DFT results

HSE gives scandium at the aluminum position in 2H delafossite AlCuO2 (1 in every 8 substituted) a calculated largest gap near E_F of 3.445 eV and a calculated E_LUMO − E_HOMO of 3.445 eV.
GGA-PBEsol gives a Sc2SbTe(110) slab (#123) (d_slab = 8.7 Å) (remark: doubtful) an average DOS within approximately ±0.2 eV of the Fermi level of 0.454 states/eV per atom.
r²SCAN gives the neutral oxygen interstitial in Al3ZnAg4Ca2 (#115) (30 atoms/cell) an average DOS within approximately ±0.4 eV of the Fermi level of 0.416 states/eV per atom.
HSE gives an AgRbO2(100) slab (#15) (d_slab = 9.8 Å) an electron affinity of 4.2 eV.
r²SCAN predicts that a neutral gallium-on-phosphorus antisite defect (site 1 of 6) in Ga5InP6 (#6) (24-atom host supercell, chemical potentials taken from the elemental phases) has a formation energy of 2.5 eV.
r²SCAN predicts that palladium at the copper position (14-fold site) in In2Cu17 (#166) (1 in every 34 substituted) has an average DOS within approximately ±0.4 eV of the Fermi level of 0.329 states/eV per atom.
HSE gives a neutral Al vacancy (site 3 of 4) in GaAl7P8 (P-42m) (64-atom cell, from the pure elements) a formation energy of 5.7 eV.
GGA-PBEsol predicts that Ag2CdGeS4 (Pmn21) has an enthalpy of formation of -0.3 eV atom⁻¹.